Crystal	Space group	Case	Theory	Remark	E_surf [J/m2]	experimental value
(1 0 0)-oriented monoclinic MoSi₄W surface	C2/m	11.7-Å-thick slab	LDA	-	2.76	-
(11-20)-oriented rhombohedral GeSeSnTe surface	R3m	6.3-Å-thick slab	PBEsol	-	0.44	-
Pb3Cd2Se5	C2/m	(010) surface, 9.0 Å film	PBEsol	-	0.28	-
Li9Bi2Sb	Immm	(001) surface, 7.0 Å film	PBEsol	-	0.62	-
(0 0 1)-oriented tetragonal GeO₄Si surface	P-42₁m	5.6-Å-thick slab	PBEsol	-	1.30	-
(0 1 0)-oriented monoclinic FeSTe surface	P2₁/c	8.9-Å-thick slab	MACE-MPA-0 (machine-learned potential)	-	0.29	-
(10-10)-oriented trigonal TaW₂ surface	P-3m1	3.9-Å-thick slab	PBE	-	3.26	-
(1 0 0)-oriented monoclinic CuITe₂ surface	P2₁/c	7.9-Å-thick slab	PW91	doubtful: it includes the strain energy of another functional's geometry	0.56	-
(0 0 1)-oriented orthorhombic H₂Sr surface	-	7.2-Å-thick slab	r²SCAN	-	0.60	-
TiO2(B)	C2/m	(100) surface, 11.6 Å film	PBE+U	doubtful: it includes the strain energy of another functional's geometry	1.33	TiO2 (rutile, P42/mnm): mean surface energy = 2.2 J/m² (surface enthalpy)
(0 0 1)-oriented orthorhombic CrSi₆Ti₂ surface	C222	19.3-Å-thick slab	PBE	doubtful	1.82	-
(1 0 0)-oriented orthorhombic NbP₂Ta surface	Imm2	6.6-Å-thick slab	PET-OMat-S (machine-learned potential)	-	2.53	-
(11-20)-oriented rhombohedral C₂SiTa surface	R3m	6.4-Å-thick slab	MACE-MPA-0 (machine-learned potential)	-	1.69	-
(1 0 0)-oriented tetragonal Cu₂LaSn₂ surface	P4/nmm	6.7-Å-thick slab	PBEsol	-	1.12	-
(1 0 0)-oriented orthorhombic SiTi surface	Cmmm	5.4-Å-thick slab	PET-MAD-S 1.6 (machine-learned potential)	-	1.80	-
(1 0 0)-oriented orthorhombic AsMn surface	Pnma	8.1-Å-thick slab	PBEsol	-	2.03	-
YIn2N3	Immm	(001) surface, 10.0 Å film	PBEsol	doubtful: it includes the strain energy of another functional's geometry	2.15	-
(11-20)-oriented hexagonal BCMg surface	P-6m2	4.3-Å-thick slab	PBE+D3(BJ)	doubtful: it includes the strain energy of another functional's geometry	2.11	-
(1 1 1)-oriented cubic Br₆K₂Pt surface	Fm-3m	11.5-Å-thick slab	PET-MAD-S 1.6 (machine-learned potential)	-	0.08	-
(1 1 0)-oriented chalcopyrite As₂SiZn surface	-	7.9-Å-thick slab	rSCAN	doubtful: it includes the strain energy of another functional's geometry	0.76	-
YP	Fm-3m	(001) surface, 22.4 Å film	PET-OMat-S (machine-learned potential)	-	0.72	-
(11-20)-oriented rhombohedral Cd₂S₃Te₂Zn₃ surface	R3m	6.3-Å-thick slab	PET-OMat-S (machine-learned potential)	-	0.18	-
(11-20)-oriented hexagonal Ca₃SSe₂ surface	P-6m2	6.1-Å-thick slab	revPBE+D3(BJ)	doubtful: it includes the strain energy of another functional's geometry	1.09	-
(0 0 1)-oriented monoclinic Co₂GeSi surface	P2₁	17.9-Å-thick slab	PBE	doubtful: it includes the strain energy of another functional's geometry	1.78	-
(0 1 0)-oriented monoclinic AsGaInP surface	Cm	6.2-Å-thick slab	PET-OMat-S+D3(BJ) (machine-learned potential)	-	0.72	-
(1 1 0)-oriented tetragonal LaNO₄ surface	I4₁/amd	5.0-Å-thick slab	MACE-MPA-0 (machine-learned potential)	-	0.51	-
(11-20)-oriented rhombohedral Al₂AsIn₃Sb₄ surface	R3m	6.7-Å-thick slab	PET-OMat-S (machine-learned potential)	-	0.39	-
(1 1 0)-oriented cubic O₄SiZr surface	F-43m	11.7-Å-thick slab	SevenNet-l3i5 (machine-learned potential)	-	1.33	-
(0 1 0)-oriented orthorhombic TiW₄ surface	Fmmm	4.5-Å-thick slab	PET-MAD-S 1.6 (machine-learned potential)	-	3.20	-
Co2AsI	P-6m2	(11-20) surface, 10.8 Å film	r²SCAN	doubtful: it includes the strain energy of another functional's geometry	0.45	-
(0 0 1)-oriented Cu2Sb-type AsMn₂ surface	-	6.3-Å-thick slab	PBE	-	1.13	-
(1 1 0)-oriented tetragonal BiPb surface	P4/mmm	7.3-Å-thick slab	PBE	doubtful: it includes the strain energy of another functional's geometry	0.33	-